Task: estimate the rev-vdW-DF2 result for TaMoSe3Te (P3m1).
Answer: a-axis lattice constant 3.431 Å, c-axis lattice parameter 13.23 Å, density 7.898 g/cc and mean nearest-neighbour distance 2.609 Å

Q: What does PBEsol give for TaW2Mo2 (C2/m) (under biaxial strain of +1.6% in the (001) plane)?
A: The V/N is 16.2 A^3/atom.

Task: estimate the PBE result for cubic lead hafnate (remark: without LO-TO splitting).
Answer: highest phonon wavenumber at q = 0 (without LO–TO splitting) 549 1/cm

Task: estimate the GFN1-xTB (tight binding) result for w-indium(III) nitride (under biaxial strain of -1.5% in the (0001) plane).
Answer: energy difference ΔE with respect to the unstrained lattice 3.313 meV per atom and mean in-plane stress (negative in compression) -2.052 GPa

Q: What does r2SCAN give for ordered Sn0.75Si0.25O2 (R-3)?
A: The a-axis lattice constant is 6.896 Å, the c-axis lattice parameter is 8.803 Å, the density is 7.039 g/cc, the mean nearest-neighbour distance is 1.902 Å, the shortest Sn–neighbor distance in the first coordination shell is 2.002 Å and the d_max from Sn to its first coordination shell is 2.160 Å.

Task: estimate the PET-MAD-S 1.6 (machine-learned potential) result for Ba2TiMoO6 (P4/mmm).
Answer: elastic stiffness coefficient c44 104.8 GPa

Task: estimate the LDA result for AgO (P42/mmc) (+1.5% biaxial strain in the (001) plane, other dimensions held) (remark: without LO-TO splitting).
Answer: highest phonon wavenumber at q = 0 (without LO–TO splitting) 484 1/cm

Q: What does PBEsol give for Ti5Mo2C3N4 (Cm) (+3% biaxial strain in the (001) plane) (remark: doubtful)?
A: The energy difference ΔE with respect to the unstrained lattice is 28.78 meV per atom.

Task: estimate the PBEsol result for LuTiGe (P4/nmm).
Answer: V/N 19.3 A^3/atom

Q: What does r2SCAN give for TaNbO5 (Pmm2) ([100], [001] shear strain component = +1.12%)?
A: The mean nearest-neighbour distance is 1.879 Å, the shortest Ta–neighbor distance in the first coordination shell is 1.849 Å and the d_max from Ta to its first coordination shell is 2.198 Å.

Task: estimate the PBE result for SnHfSiO6 (P2) (at a pressure of 4.5 GPa).
Answer: calculated lowest direct band-gap energy E_dir 3.649 eV

Q: What does MACE-MPA-0 (machine-learned potential) give for ferroelectric orthorhombic zirconium oxide (uniaxially strained by +1.5% along [001])?
A: The energy difference ΔE with respect to the unstrained lattice is 2.623 meV per atom and the σ_uniaxial (tensile > 0) is 4.741 GPa.

Task: estimate the MACE-MPA-0 (machine-learned potential) result for titanium orthosilicate (P-3m1).
Answer: VRH shear modulus G 27.17 GPa, Young's modulus (Voigt–Reuss–Hill average) 75.32 GPa, elastic stiffness coefficient c11 141.2 GPa, elastic stiffness coefficient c12 82.80 GPa, elastic stiffness coefficient c13 86.22 GPa and elastic stiffness coefficient c33 218.9 GPa

Q: What does PBE give for zirconium orthosilicate (F-43m)?
A: The Poisson's ratio (Voigt–Reuss–Hill average) is 0.408, the polycrystalline longitudinal sound velocity is 7.783 km s⁻¹, the aggregate shear-wave velocity VS is 3.072 km s⁻¹ and the Debye temperature (elastic) is 361.0 K.
When ZrSiO4 (zircon, I41/amd) is measured, the Poisson's ratio is 0.25 (298 K), the transverse speed of sound is 4.828 km/s (single crystal, 298 K, Hill average from single-crystal elastic constants, ultrasonic pulse) and the Debye temperature is 725 K (derived from elastic constants). When ZrSiO4 (zircon, metamict) is measured, the longitudinal speed of sound is 8.308 km/s (single crystal, 298 K, metamict (radiation-damaged), Hill average from single-crystal elastic constants, ultrasonic pulse).

Task: estimate the PBE result for a sheet of ZrTe2 (+3% biaxial strain in its plane).
Answer: energy difference ΔE with respect to the unstrained lattice 11.89 meV per atom and mean normal membrane stress (tension positive) 1.463 N/m

Task: estimate the PET-MAD-S 1.6 (machine-learned potential) result for wurtzite aluminum nitride.
Answer: elastic stiffness coefficient c44 117.8 GPa, Poisson's ratio (Voigt–Reuss–Hill average) 0.231, Vickers hardness (empirical model) 19.10 GPa, polycrystalline longitudinal sound velocity 10.51 km s⁻¹, aggregate shear-wave velocity VS 6.219 km s⁻¹ and Debye temperature (elastic) 939.5 K
In experiments on it, the C44 is 125 GPa (wurtzite, 298 K), the Poisson's ratio is 0.24 (ceramic, substrate material), the Vickers hardness is 12 GPa (wurtzite, ceramic, 298 K), the longitudinal speed of sound is 10127 m/s (wurtzite), the transverse speed of sound is 6.27 km/s (typical polycrystalline ceramic, density 3.23 g/cm3) and the Debye temperature is 1150 K (298 K).